Relaxed structures from a DFT study of Ca on Al's site next to F on O's site in Al2O3 (R-3c)

They can include metastable forms and reference structures, such as a clean host or a free molecule. Learned potentials proposed many of the starting structures, and made any amorphous part.

A periodic cell (Al75CaFO113, charge +1, net moment 1 μB), relaxed in HSE06:
190
Lattice="4.7529 10.9763 -4.3267 7.1293 -9.6043 -4.3267 -11.8822 -1.372 -4.3267" pbc="T T T"
O -0.727 -1.483 -11.892
O 1.648 0.11 -11.892
O -0.929 1.364 -11.887
Al 0.002 -0.004 -11.05
Al 0.013 -2.735 -10.577
Al -2.36 1.379 -10.568
Al 2.365 1.377 -10.574
O -3.837 -4.16 -9.774
O 5.458 -1.245 -9.772
O -1.65 5.376 -9.752
O -1.614 -5.372 -9.686
O 0.916 -4.106 -9.73
O -1.649 -2.856 -9.736
O 3.093 -2.855 -9.731
O 0.718 -1.257 -9.729
O -4.021 -1.244 -9.732
O -1.459 0 -9.729
O 3.274 -0.002 -9.744
O -4.012 1.266 -9.726
O 0.718 1.262 -9.738
O 5.472 1.266 -9.745
O -1.645 2.86 -9.741
O 3.101 2.856 -9.741
O -3.827 4.115 -9.749
O 0.921 4.117 -9.745
Al 7.146 -1.308 -9.011
Al -4.743 -5.515 -8.884
Al 0.022 -5.49 -8.879
Al -2.357 -1.372 -8.877
Al 2.35 -1.373 -8.894
Al 4.741 2.75 -8.898
Al -4.75 2.754 -8.901
Al 0.001 2.753 -8.891
Al -2.376 6.855 -8.906
Al 4.674 0.008 -8.469
Al -4.761 -8.244 -8.376
Al -2.351 -4.134 -8.4
Al 2.366 -4.097 -8.423
Al -4.747 0.001 -8.384
Al -0.009 0.014 -8.407
Al 9.518 -0.007 -8.408
Al -2.37 4.122 -8.414
Al 2.369 4.124 -8.407
Al -4.754 8.232 -8.415
O 6.361 -0.061 -7.666
O -0.922 -9.603 -7.573
O -3.107 -8.342 -7.575
O -5.487 -6.748 -7.589
O -0.715 -6.749 -7.56
O -3.299 -5.497 -7.581
O 1.468 -5.474 -7.568
O -5.475 -4.238 -7.589
O -0.717 -4.225 -7.554
O 4.107 -4.237 -7.6
O -3.107 -2.643 -7.593
O 1.648 -2.633 -7.561
O -5.669 -1.37 -7.565
O -0.921 -1.371 -7.568
O 8.568 -1.376 -7.568
O 3.783 -1.344 -7.568
O -3.098 -0.116 -7.567
O 1.629 -0.104 -7.567
O -5.466 1.474 -7.569
O -0.735 1.489 -7.567
O 4.016 1.483 -7.581
O 8.768 1.475 -7.566
O -3.295 2.75 -7.57
O 1.459 2.732 -7.595
O 6.212 2.728 -7.575
O -5.484 3.996 -7.586
O -0.725 4.003 -7.582
O 4.029 4.001 -7.578
O 8.774 4 -7.574
O -7.814 5.611 -7.57
O -3.136 5.602 -7.604
O 1.648 5.61 -7.581
O -5.669 6.871 -7.571
O -0.934 6.853 -7.589
O -3.112 8.122 -7.586
O 6.24 -2.174 -7.519
Al -4.773 5.487 -6.754
Al -2.377 9.601 -6.761
Al -7.134 -6.86 -6.729
Al -2.369 -6.861 -6.725
Al 2.35 -6.863 -6.738
Al -4.747 -2.746 -6.727
Al -0.005 -2.744 -6.72
Al 4.661 -2.681 -6.678
Al 9.579 -2.734 -6.722
Al -7.112 1.346 -6.729
Al -2.376 1.375 -6.73
Al 2.37 1.381 -6.733
Al 7.153 1.428 -6.678
Al -0.001 5.487 -6.682
Al 4.753 5.489 -6.731
Al 2.369 -9.581 -6.27
Al -4.776 2.727 -6.271
Al 4.746 2.744 -6.252
Al -9.437 2.752 -6.251
Al 0.014 2.753 -6.259
Al -2.398 6.856 -6.285
Al 2.379 6.867 -6.267
Al -4.749 -5.489 -6.243
Al -0.005 -5.481 -6.239
Al 4.682 -5.531 -6.207
Al -7.131 -1.38 -6.239
Al -2.373 -1.369 -6.241
Al 2.341 -1.343 -6.246
Al 7.126 6.86 -6.244
Al 7.178 -1.363 -6.136
O 5.541 -4.017 -5.533
O 0.772 4.196 -5.461
O -1.55 5.449 -5.489
O 0.723 6.847 -5.5
O 3.103 -8.107 -5.415
O 0.92 -6.859 -5.407
O 5.673 -6.874 -5.393
O -1.651 -5.598 -5.409
O 3.082 -5.589 -5.402
O 7.857 -5.615 -5.449
O -8.776 -4.006 -5.421
O -4.024 -4.003 -5.422
O 0.729 -4.001 -5.402
O -6.205 -2.749 -5.417
O -1.455 -2.743 -5.413
O 3.295 -2.737 -5.406
O -8.78 -1.486 -5.402
O -4.023 -1.484 -5.419
O 0.719 -1.482 -5.401
O -6.398 0.105 -5.409
O -1.648 0.119 -5.402
O 3.101 0.113 -5.403
O -8.58 1.361 -5.401
O -3.83 1.379 -5.412
O 0.918 1.368 -5.407
O 5.685 1.369 -5.414
O -6.398 2.624 -5.399
O -1.649 2.644 -5.393
O 3.109 2.623 -5.411
O -4.092 4.227 -5.435
O 5.494 4.22 -5.426
O 3.315 5.49 -5.422
O 5.487 6.745 -5.411
O 3.102 8.348 -5.405
O 0.93 9.65 -5.427
O 5.478 -1.466 -5.346
Al -2.486 4.112 -4.7
Al 4.744 -8.246 -4.559
Al -2.38 -4.115 -4.569
Al -9.491 -0.009 -4.551
Al -4.747 -0.004 -4.578
Al -0.001 0.002 -4.561
Al 2.385 4.121 -4.582
Al 4.757 8.219 -4.566
Al 2.363 -4.107 -4.549
Al 4.743 0.021 -4.546
Al 2.37 -6.862 -4.084
Al -4.753 -2.755 -4.087
Al -0.005 -2.748 -4.083
Al -7.131 1.375 -4.088
Al -2.376 1.374 -4.082
Al 2.375 1.371 -4.092
Al 4.751 5.469 -4.091
Al 4.755 -2.714 -4.05
Ca -0.038 5.581 -3.821
O 3.849 -4.116 -3.273
O -3.091 -2.834 -3.276
O -5.476 -1.258 -3.255
O -3.298 0.012 -3.251
O -3.127 2.875 -3.257
O 3.904 4.057 -3.258
O 1.653 -5.375 -3.245
O -0.918 -4.114 -3.248
O 1.652 -2.856 -3.247
O -0.727 -1.268 -3.24
O 4.019 -1.256 -3.229
O 1.454 -0.003 -3.238
O -0.726 1.238 -3.225
O 4.026 1.248 -3.243
O -5.484 1.26 -3.248
O 1.646 2.844 -3.239
F -0.969 3.818 -3.185
O 1.921 5.356 -3.197
Al -2.38 -1.367 -2.414
Al 2.376 -1.374 -2.398
Al 0.088 2.602 -2.309
Al -0.007 -0.053 -1.916
O 0.924 -1.388 -1.078
O -1.647 -0.116 -1.073
O 0.73 1.437 -1.047

A periodic cell (Al75CaFO113), relaxed in HSE06:
190
Lattice="4.7529 10.9763 -4.3267 7.1293 -9.6043 -4.3267 -11.8822 -1.372 -4.3267" pbc="T T T"
O -0.728 -1.485 -11.898
O 1.635 0.106 -11.906
O -0.918 1.371 -11.896
Al -0.006 0.005 -11.062
Al -0.006 -2.726 -10.59
Al -2.382 1.372 -10.576
Al 2.372 1.373 -10.585
O 0.922 -4.094 -9.755
O 3.109 -2.809 -9.769
O -1.677 -5.372 -9.743
O -3.834 -4.11 -9.731
O -1.649 -2.854 -9.73
O -4.026 -1.258 -9.725
O 0.725 -1.252 -9.74
O 5.475 -1.268 -9.726
O -1.455 0.002 -9.73
O 3.294 0.011 -9.743
O 5.464 1.246 -9.719
O -4.027 1.26 -9.721
O 0.728 1.262 -9.743
O -1.655 2.853 -9.731
O 3.095 2.865 -9.742
O -3.834 4.115 -9.722
O 0.907 4.109 -9.737
O -1.653 5.372 -9.732
Al -4.75 -5.491 -8.894
Al -0.077 -5.438 -8.945
Al -2.379 -1.364 -8.893
Al 7.125 -1.37 -8.889
Al 2.37 -1.317 -8.899
Al -4.753 2.743 -8.891
Al -0.008 2.738 -8.902
Al 4.742 2.75 -8.876
Al -2.384 6.856 -8.903
Al 2.468 -3.97 -8.511
Al -4.758 -8.234 -8.418
Al -2.407 -4.098 -8.406
Al -4.754 0 -8.41
Al -0.007 0.002 -8.42
Al 4.759 0.006 -8.414
Al 9.504 0 -8.409
Al -2.373 4.113 -8.415
Al 2.356 4.115 -8.395
Al -4.754 8.235 -8.422
O -0.959 -9.626 -7.582
O -3.102 -8.339 -7.579
O -5.482 -6.747 -7.571
O -3.294 -5.491 -7.569
F 1.386 -5.166 -7.645
O -5.473 -4.228 -7.57
O -0.758 -4.226 -7.562
O 4.023 -4.217 -7.573
O -3.112 -2.624 -7.566
O 1.654 -2.605 -7.593
O 6.407 -2.619 -7.57
O -5.676 -1.376 -7.579
O -0.924 -1.372 -7.573
O 3.833 -1.367 -7.576
O 8.587 -1.371 -7.566
O -3.106 -0.104 -7.56
O 1.646 -0.101 -7.579
O 6.405 -0.105 -7.567
O -5.48 1.491 -7.555
O -0.724 1.477 -7.587
O 4.019 1.483 -7.57
O -3.302 2.75 -7.558
O 1.453 2.737 -7.574
O 6.194 2.754 -7.556
O -5.484 4.002 -7.56
O -0.723 4.001 -7.581
O 8.779 3.996 -7.557
O -7.856 5.602 -7.567
O -3.111 5.592 -7.568
O 1.64 5.603 -7.558
O -0.927 6.833 -7.576
O -5.677 6.867 -7.583
O -3.105 8.116 -7.581
O -0.664 -6.707 -7.545
O 8.794 1.465 -7.537
O 3.991 4.003 -7.539
Ca 2.371 -6.875 -6.971
Al -4.765 5.493 -6.77
Al -7.137 -6.865 -6.735
Al -2.393 -6.869 -6.726
Al -4.762 -2.742 -6.727
Al 0 -2.737 -6.738
Al 4.762 -2.739 -6.722
Al 9.504 -2.734 -6.733
Al -7.129 1.349 -6.741
Al -2.365 1.38 -6.732
Al 2.382 1.371 -6.73
Al 7.129 1.385 -6.733
Al -0.002 5.476 -6.725
Al 4.759 5.482 -6.729
Al -2.372 9.6 -6.739
Al -7.14 -1.388 -6.267
Al 2.385 -1.37 -6.253
Al -9.513 2.74 -6.263
Al 0.02 2.739 -6.267
Al -2.359 6.865 -6.267
Al 2.365 -9.634 -6.228
Al -4.763 -5.492 -6.248
Al 4.781 -5.489 -6.229
Al -2.38 -1.372 -6.248
Al 7.13 -1.362 -6.247
Al -4.744 2.748 -6.241
Al 4.755 2.748 -6.246
Al 2.379 6.857 -6.239
Al 7.129 6.853 -6.247
Al -0.118 -5.478 -6.12
O -6.421 0.096 -5.462
O -1.613 2.624 -5.459
O 5.698 -6.866 -5.395
O -1.723 -5.591 -5.38
O 7.87 -5.599 -5.4
O -8.786 -4.006 -5.407
O -4.034 -4.009 -5.403
O 0.729 -4.012 -5.425
O 5.493 -3.991 -5.405
O -6.216 -2.756 -5.421
O -1.457 -2.749 -5.407
O 3.3 -2.735 -5.407
O -8.784 -1.488 -5.417
O -4.027 -1.495 -5.41
O 0.731 -1.493 -5.419
O 5.482 -1.479 -5.409
O -1.638 0.105 -5.41
O 3.108 0.11 -5.417
O -8.58 1.382 -5.4
O -3.838 1.384 -5.368
O 0.932 1.366 -5.415
O 5.673 1.376 -5.402
O 3.106 2.63 -5.402
O -4.026 4.237 -5.359
O 0.741 4.227 -5.418
O 5.479 4.229 -5.395
O -1.447 5.493 -5.412
O 3.301 5.49 -5.398
O 5.481 6.748 -5.402
O 0.73 6.752 -5.402
O 3.107 8.339 -5.408
O 0.928 9.585 -5.401
O 3.1 -8.21 -5.316
O 0.824 -6.797 -5.315
O 3.176 -5.547 -5.327
O -6.367 2.67 -5.327
Al 4.746 -8.243 -4.556
Al -9.518 -0.012 -4.572
Al -4.782 -0.046 -4.564
Al 0.02 -0.01 -4.57
Al 4.753 0.001 -4.574
Al -2.3 4.101 -4.564
Al 2.381 4.113 -4.572
Al 4.752 8.234 -4.575
Al -2.401 -4.097 -4.541
Al 2.396 -4.115 -4.549
Al 2.38 -6.858 -4.136
Al -4.758 -2.78 -4.084
Al -0.002 -2.747 -4.085
Al 4.759 -2.744 -4.082
Al -7.167 1.333 -4.1
Al -2.324 1.346 -4.099
Al 2.376 1.368 -4.093
Al 0.032 5.514 -4.083
Al 4.75 5.489 -4.087
O 1.645 -2.857 -3.251
O 1.469 -0.013 -3.256
O -5.621 0.978 -3.286
O -0.683 1.241 -3.254
O 4.016 1.255 -3.259
O -2.801 2.875 -3.29
O 1.655 -5.37 -3.229
O -0.919 -4.124 -3.249
O 3.841 -4.091 -3.212
O -3.1 -2.862 -3.243
O -5.473 -1.367 -3.227
O -0.727 -1.267 -3.249
O 4.024 -1.262 -3.249
O -3.297 0.004 -3.238
O 1.661 2.856 -3.245
O 3.848 4.114 -3.226
O -0.835 4.178 -3.23
O 1.674 5.384 -3.25
Al -2.377 -1.37 -2.4
Al 2.375 -1.38 -2.409
Al 0.003 2.75 -2.411
Al 0.004 -0.001 -1.927
O 0.919 -1.374 -1.089
O -1.641 -0.118 -1.079
O 0.736 1.482 -1.088

A periodic cell (Al75CaFO113, charge -2), relaxed in HSE06:
190
Lattice="4.7529 10.9763 -4.3267 7.1293 -9.6043 -4.3267 -11.8822 -1.372 -4.3267" pbc="T T T"
O -0.723 -1.476 -11.901
O 1.666 0.079 -11.864
O -0.93 1.377 -11.886
Al 0.003 0.009 -11.064
Al 0.014 -2.74 -10.578
Al -2.37 1.376 -10.581
Al 2.375 1.367 -10.569
O 5.472 -1.235 -9.753
O -1.614 -5.359 -9.734
O -3.819 -4.095 -9.734
O 0.934 -4.116 -9.732
O -1.637 -2.851 -9.744
O 3.103 -2.838 -9.741
O -4.022 -1.259 -9.745
O 0.728 -1.26 -9.728
O -1.456 -0.002 -9.739
O 3.295 0.003 -9.725
O -4.017 1.258 -9.733
O 0.725 1.252 -9.722
O 5.477 1.265 -9.738
O -1.646 2.855 -9.73
O 3.104 2.851 -9.721
O -3.826 4.114 -9.724
O 0.919 4.115 -9.731
O -1.643 5.374 -9.743
O -3.778 -7.023 -9.482
Al -4.763 -5.542 -9.017
Al 0.011 -5.491 -8.889
Al -2.374 -1.378 -8.907
Al 2.375 -1.368 -8.886
Al 7.119 -1.36 -8.903
Al -4.735 2.739 -8.883
Al 0.002 2.744 -8.894
Al 4.745 2.741 -8.893
Al -2.369 6.857 -8.908
Al -4.725 -8.248 -8.467
Al -2.385 -4.13 -8.416
Al 2.37 -4.114 -8.409
Al -4.746 -0.004 -8.42
Al -0.002 -0.002 -8.418
Al 4.752 0.004 -8.415
Al 9.504 0.009 -8.417
Al -2.37 4.119 -8.415
Al 2.375 4.116 -8.416
Al -4.752 8.231 -8.414
O -0.912 -9.617 -7.568
O -0.735 -6.755 -7.57
O -5.474 -6.746 -7.573
O 1.436 -5.489 -7.566
O -5.483 -4.218 -7.573
O -0.729 -4.227 -7.571
O -3.103 -2.632 -7.581
O 1.628 -2.618 -7.578
O 6.343 -2.525 -7.617
O -5.66 -1.38 -7.582
O -0.923 -1.382 -7.588
O 8.587 -1.362 -7.573
O 3.812 -1.348 -7.564
O -3.105 -0.121 -7.592
O 1.639 -0.097 -7.558
O 6.403 -0.071 -7.581
O -5.452 1.481 -7.571
O -0.722 1.477 -7.58
O 4.03 1.483 -7.58
O 8.777 1.487 -7.569
O -3.282 2.739 -7.568
O 1.454 2.745 -7.568
O 6.205 2.75 -7.569
O -5.442 4.013 -7.563
O -0.725 4.002 -7.567
O 4.031 4.005 -7.578
O -7.823 5.621 -7.573
O -3.106 5.61 -7.592
O 1.64 5.592 -7.562
O -5.661 6.862 -7.565
O -0.919 6.872 -7.601
O -3.103 8.125 -7.578
O -3.09 -8.397 -7.51
O -3.278 -5.453 -7.522
O 3.938 -4.162 -7.51
O 8.748 4.005 -7.539
Al -7.117 -6.861 -6.74
Al -2.394 -6.87 -6.743
Al 2.334 -6.881 -6.722
F 6.922 -4.574 -6.665
Al -4.755 -2.756 -6.741
Al -0.01 -2.745 -6.733
Al 4.72 -2.715 -6.698
Al 9.53 -2.744 -6.746
Al -2.366 1.348 -6.735
Al -7.095 1.371 -6.733
Al 2.385 1.39 -6.724
Al 7.136 1.383 -6.732
Al -4.731 5.494 -6.719
Al -0.016 5.501 -6.718
Al 4.753 5.485 -6.727
Al -2.378 9.609 -6.732
Al 2.373 -9.612 -6.251
Al -4.746 -5.488 -6.298
Al -0.017 -5.488 -6.25
Al 4.66 -5.464 -6.252
Al -7.13 -1.375 -6.254
Al -2.388 -1.396 -6.271
Al 7.126 -1.363 -6.266
Al 4.772 2.751 -6.259
Al -2.387 6.891 -6.276
Al 2.351 -1.353 -6.245
Al -9.444 2.728 -6.228
Al -0.005 2.744 -6.244
Al -4.722 2.756 -6.23
Al 2.375 6.851 -6.244
Al 7.136 6.857 -6.242
O -1.672 0.065 -5.459
O 3.139 2.637 -5.454
O -1.47 5.55 -5.492
O 3.079 -8.131 -5.388
O 0.899 -6.866 -5.41
O -1.65 -5.606 -5.396
O 3.044 -5.597 -5.393
O -8.777 -4.002 -5.408
O -4.03 -4.006 -5.408
O 0.716 -4.005 -5.406
O -1.467 -2.764 -5.422
O -6.213 -2.744 -5.42
O 3.244 -2.692 -5.377
O -8.773 -1.488 -5.405
O -4.031 -1.498 -5.418
O 0.706 -1.486 -5.413
O 5.477 -1.463 -5.411
O -6.384 0.096 -5.417
O 3.107 0.123 -5.406
O -8.525 1.346 -5.395
O -3.844 1.347 -5.414
O 0.915 1.383 -5.378
O 5.685 1.378 -5.41
O -6.366 2.63 -5.387
O -1.658 2.579 -5.428
O -3.993 4.24 -5.389
O 0.732 4.213 -5.377
O 5.51 4.232 -5.415
O 3.336 5.489 -5.431
O 0.724 6.756 -5.409
O 5.495 6.755 -5.401
O 3.099 8.334 -5.398
O 0.915 9.6 -5.413
O 5.583 -6.784 -5.32
O 5.325 -3.963 -5.303
Al 4.746 -8.206 -4.565
Al -2.388 -4.125 -4.567
Al 2.364 -4.098 -4.557
Al -9.515 -0.007 -4.557
Al -4.765 -0.023 -4.567
Al -0.043 -0.03 -4.563
Al 4.766 0.003 -4.567
Al 2.44 4.128 -4.558
Al 4.755 8.239 -4.566
Al -2.289 4.14 -4.525
Al 2.367 -6.852 -4.08
Al -4.752 -2.75 -4.1
Al -0.009 -2.771 -4.086
Al 4.739 -2.741 -4.052
Al -2.432 1.343 -4.097
Al -7.134 1.362 -4.088
Al 2.415 1.366 -4.088
Al -0.061 5.51 -4.053
Al 4.797 5.507 -4.079
O -5.492 -1.276 -3.253
O -3.337 -0.038 -3.253
O -0.858 1.024 -3.295
O 4.07 1.245 -3.254
O 1.938 2.885 -3.28
O 1.796 5.41 -3.323
O 1.636 -5.373 -3.239
O -0.928 -4.135 -3.249
O 3.805 -4.113 -3.212
O -3.108 -2.866 -3.246
O 1.638 -2.858 -3.238
O -0.727 -1.351 -3.231
O 4.019 -1.255 -3.235
O 1.454 0.005 -3.245
O -5.505 1.237 -3.236
O -3.187 2.794 -3.227
O 3.96 4.153 -3.227
Ca -0.083 2.892 -2.699
Al -2.371 -1.381 -2.409
Al 2.36 -1.366 -2.399
Al -0.013 0.018 -1.915
O 0.921 -1.381 -1.081
O -1.67 -0.119 -1.072
O 0.729 1.395 -0.996

A periodic cell (Al75CaFO113, charge +1, net moment 1 μB), relaxed in DD-r2SCAN (32.2% exact exchange):
190
Lattice="4.7188 10.8976 -4.2966 7.0782 -9.5354 -4.2966 -11.797 -1.3622 -4.2966" pbc="T T T"
O -0.722 -1.473 -11.809
O 1.635 0.108 -11.811
O -0.922 1.353 -11.806
Al 0.002 -0.005 -10.973
Al 0.013 -2.717 -10.504
Al -2.343 1.368 -10.495
Al 2.347 1.366 -10.502
O -3.811 -4.132 -9.709
O 0.909 -4.077 -9.662
O -1.637 -2.836 -9.668
O 3.071 -2.834 -9.664
O 0.712 -1.25 -9.662
O -3.991 -1.236 -9.663
O 5.418 -1.237 -9.707
O -1.45 -0.001 -9.661
O 3.247 -0.003 -9.677
O -3.982 1.257 -9.657
O 0.712 1.253 -9.671
O 5.431 1.255 -9.678
O -1.632 2.838 -9.674
O 3.078 2.834 -9.674
O -3.8 4.085 -9.681
O 0.913 4.086 -9.678
O -1.638 5.337 -9.684
O -1.603 -5.336 -9.619
Al 7.095 -1.303 -8.951
Al -4.709 -5.476 -8.823
Al 0.022 -5.452 -8.817
Al -2.34 -1.363 -8.815
Al 2.332 -1.365 -8.832
Al -4.715 2.734 -8.837
Al 0.001 2.732 -8.828
Al 4.707 2.728 -8.836
Al -2.359 6.805 -8.842
Al 2.35 -4.069 -8.365
Al 4.637 0.006 -8.414
Al 9.449 -0.008 -8.35
Al -2.352 4.091 -8.356
Al -4.721 8.172 -8.358
Al -4.728 -8.187 -8.32
Al -2.334 -4.105 -8.343
Al -4.713 0 -8.325
Al -0.01 0.012 -8.35
Al 2.352 4.093 -8.349
O 6.311 -0.07 -7.606
O -3.113 5.56 -7.551
O -0.916 -9.535 -7.521
O -3.086 -8.281 -7.524
O -5.448 -6.702 -7.538
O -0.711 -6.703 -7.507
O -3.275 -5.459 -7.53
O 1.458 -5.436 -7.516
O -5.437 -4.208 -7.538
O -0.713 -4.195 -7.502
O 4.079 -4.206 -7.548
O -3.086 -2.626 -7.541
O 1.636 -2.617 -7.508
O 6.193 -2.144 -7.472
O -5.628 -1.362 -7.513
O -0.914 -1.363 -7.515
O 8.508 -1.367 -7.514
O 3.753 -1.335 -7.516
O -3.076 -0.116 -7.514
O 1.616 -0.104 -7.514
O -5.427 1.462 -7.516
O -0.73 1.476 -7.514
O 3.987 1.47 -7.528
O 8.703 1.462 -7.513
O -3.27 2.729 -7.517
O 1.448 2.711 -7.542
O 6.169 2.706 -7.523
O -5.444 3.967 -7.533
O -0.721 3.974 -7.528
O 4 3.971 -7.526
O 8.711 3.971 -7.521
O -7.757 5.569 -7.517
O 1.635 5.567 -7.527
O -5.627 6.821 -7.518
O -0.927 6.803 -7.534
O -3.09 8.063 -7.534
Al -7.082 -6.812 -6.682
Al -2.353 -6.813 -6.678
Al 2.332 -6.816 -6.69
Al -4.713 -2.728 -6.68
Al -0.005 -2.726 -6.673
Al 9.511 -2.714 -6.676
Al -7.061 1.335 -6.682
Al -2.359 1.363 -6.682
Al 2.353 1.37 -6.685
Al -4.739 5.447 -6.706
Al 4.719 5.448 -6.684
Al -2.361 9.531 -6.715
Al 4.627 -2.659 -6.632
Al 7.103 1.42 -6.628
Al -0.002 5.445 -6.628
Al 2.35 -9.514 -6.227
Al -4.716 -5.451 -6.2
Al 4.648 -5.493 -6.166
Al -0.006 -5.443 -6.196
Al -7.08 -1.372 -6.196
Al -2.356 -1.361 -6.198
Al 2.324 -1.335 -6.204
Al -9.369 2.731 -6.21
Al -4.741 2.707 -6.227
Al 0.013 2.732 -6.215
Al 4.712 2.723 -6.21
Al -2.38 6.806 -6.241
Al 2.362 6.814 -6.223
Al 7.075 6.809 -6.202
Al 7.128 -1.352 -6.093
O 5.505 -3.989 -5.502
O 0.719 6.794 -5.457
O 3.08 -8.052 -5.377
O 0.913 -6.811 -5.369
O 5.631 -6.826 -5.356
O -1.639 -5.559 -5.372
O 7.799 -5.572 -5.417
O 3.06 -5.549 -5.365
O -8.713 -3.979 -5.384
O -3.995 -3.977 -5.385
O 0.724 -3.974 -5.364
O -6.162 -2.731 -5.379
O -1.446 -2.725 -5.375
O 3.271 -2.719 -5.369
O -8.717 -1.476 -5.365
O -3.994 -1.474 -5.381
O 0.714 -1.472 -5.364
O -6.352 0.102 -5.372
O -1.637 0.115 -5.364
O 3.079 0.11 -5.366
O -8.519 1.351 -5.364
O -3.804 1.367 -5.374
O 0.91 1.357 -5.369
O 5.644 1.359 -5.377
O -6.351 2.605 -5.361
O -1.638 2.622 -5.356
O 3.087 2.603 -5.374
O -4.061 4.195 -5.396
O 0.764 4.163 -5.418
O 5.456 4.188 -5.388
O -1.539 5.41 -5.447
O 3.292 5.448 -5.385
O 5.448 6.696 -5.374
O 3.08 8.286 -5.367
O 0.921 9.579 -5.388
O 5.439 -1.456 -5.308
Al -2.466 4.079 -4.664
Al 2.367 4.091 -4.551
Al 4.709 -8.188 -4.527
Al -2.363 -4.087 -4.535
Al 2.346 -4.08 -4.518
Al -9.424 -0.01 -4.52
Al -4.714 -0.006 -4.545
Al -0.001 0 -4.529
Al 4.709 0.02 -4.513
Al 4.723 8.159 -4.534
Al 2.352 -6.814 -4.056
Al -4.72 -2.737 -4.059
Al -0.005 -2.729 -4.055
Al -7.08 1.364 -4.061
Al -2.36 1.362 -4.055
Al 2.358 1.36 -4.065
Al 4.717 5.429 -4.063
Al 4.719 -2.695 -4.023
Ca -0.045 5.541 -3.772
O 3.823 -4.088 -3.251
O -3.071 -2.816 -3.252
O 1.641 -5.339 -3.223
O -0.91 -4.087 -3.226
O 1.64 -2.836 -3.225
O -5.438 -1.251 -3.233
O -0.723 -1.261 -3.218
O 3.989 -1.248 -3.206
O -3.274 0.01 -3.228
O 1.444 -0.004 -3.215
O -0.722 1.227 -3.203
O 3.997 1.239 -3.221
O -5.446 1.25 -3.226
O 1.632 2.822 -3.217
O -3.107 2.851 -3.234
F -0.969 3.78 -3.168
O 3.878 4.026 -3.236
O 1.913 5.318 -3.178
Al -2.364 -1.359 -2.397
Al 2.358 -1.365 -2.38
Al 0.085 2.583 -2.296
Al -0.007 -0.053 -1.904
O 0.916 -1.38 -1.071
O -1.636 -0.116 -1.065
O 0.724 1.426 -1.042
